formula	symmetry	system	method	remark	result
Ta₃HfMn₂Sb₂	Pm, monoclinic	-	vdW-DF	-	magnetization M 0.36 μ_B/atom
WMo3S4Se4	Cm	neutral Se vacancy (site 4 of 4), 24-atom cell, from the pure elements	AM05	doubtful: it includes the strain energy of another functional's geometry	ΔE_f 2.90 eV
CoCu	P-6m2, hexagonal	-	DFT (PBE)	-	second-order elastic constant C12 149.4 GPa; second-order elastic constant C13 86.17 GPa; second-order elastic constant C33 286.7 GPa; second-order elastic constant C44 46.81 GPa; maximum local spin moment 1.710 μB
ZnCdBi₄O₁₂	Pm, monoclinic	-	DFT (r2SCAN)	-	excess enthalpy over a mechanical mixture of Pmn21 ZnBi₂O₆ and Pmn21 CdBi₂O₆ 7.203 meV per atom
In₅AlGa₂Te₈	C2, monoclinic	-	DFT (PBEsol)	doubtful: the cell and its end members may not have kept one structure	excess enthalpy over a mechanical mixture of C2 In₅Ga₃Te₈ and C2 In₅Al₃Te₈ 26.36 meV per atom
MnCoB2	Pmc21	-	SevenNet-0 (machine-learned potential)	-	excess enthalpy over a mechanical mixture of Pnma CoB and Pnma MnB 19.26 meV per atom
CoSi (cobalt monosilicide)	-	(110)-cut slab, ca. 10 Å thick, outermost cobalt exchanged for iridium	DFT (LDA)	-	magnetization M 0.10 μ_B/atom
In₂GaAs₃	Imm2, orthorhombic	-	DFT (LDA)	-	atomic volume 25.7 Å³/atom